At the r2SCAN level, a magnesium-on-silicon substitution in tantalum silicide (Ta2Si) (I4/mcm) (12.5% Mg substitution) shows a density of states within about 0.4 eV of the Fermi level of 0.565 states/eV per atom.